- FePd6Sb in P4/mmm, -1.5% biaxial strain in the (001) plane: LDA density of states within about 0.2 eV of the Fermi energy 0.812 states/eV per atom, spin polarization around the Fermi energy -43.11 %, largest local magnetic moment (spin contribution) 3.203 μB, E(ε) − E(0) 4.648 meV atom⁻¹, average of the two in-plane principal stresses (tension taken as positive) -3.418 GPa
- ZnFe3S4 in No. 215: r²SCAN (remark: not the ground state; doubtful) lowest optical-branch frequency at the BZ center (negative for an imaginary mode) 95.71 1/cm
- Ru2PdNiSiGe3 in Cm: HSE calculated electronic band gap 0.00 eV
- CO2 phase III, at a pressure of 4 GPa: DD-r2SCANH calculated electronic band gap 11.68 eV
- OF2 in No. 225: rev-vdW-DF2 average volume per atom 9.9 Å3/atom
- YCu2Si2 in No. 139, at a pressure of 16 GPa: GGA-PBEsol reflectivity R(λ = 589 nm) 51.64 %, n(589 nm) 3.210, extinction coefficient k at 589 nm 2.971, n(193 nm) 1.615, extinction coefficient k at 193 nm 2.351
- PdCu4 in No. 84, ε_biax = +1.2% in the (001) plane: MEAM (force field) E(ε) − E(0) 1.300 meV atom⁻¹, average of the two in-plane principal stresses (tension taken as positive) 1.376 GPa
- CoPd5 in P-62m, spins up-up-down: LDA magnetic moment 0.22 Bohr magnetons per atom
- LiMnSbO in Pmma, on the lattice of LiMnAsO: GGA-PBEsol density of states within about 0.4 eV of the Fermi energy 0.287 states/eV per atom, largest local magnetic moment (spin contribution) 2.528 μB
- Sn2VMo2Se10 in No. 164: rVV10 enthalpy of formation -0.31 eV atom⁻¹
- Sr4Se3 in No. 166: LDA density of states within about 0.2 eV of the Fermi energy 0.240 states/eV per atom
- beta-BeO, ε_biax = +3% in the (100) plane: GGA-PBEsol electron band mass 0.55 m_0